ωB97M-V//ωB97X-D3(BJ) gives gaseous BMe2(dmae) (name: (2-dimethylaminoethoxy)dimethylborane) an O 2p contribution to the orbital from which the electron is removed in vertical ionisation of 50 %, a C 2p contribution to the orbital from which the electron is removed in vertical ionisation of 29 %, a H 1s contribution to the orbital from which the electron is removed in vertical ionisation of 9 %, a B 2p contribution to the orbital from which the electron is removed in vertical ionisation of 4 % and an RMS radius of the vertically ionized orbital of 1.7 Å.